Calculated properties

Task: estimate the rev-vdW-DF2 result for the reaction C2H2* → CHC* + H* on Mo(110) precovered with 10.7 O per nm² (1.12 nm² cell) (remark: this method missed its lab check on clean surfaces' barriers; the layer rearranges into a lower form than its reference; the layer has a lower arrangement that the search missed; the layer rearranges into a higher form than its reference, and a lower one may exist).
Answer: reverse activation barrier from the separately adsorbed products 0.87 eV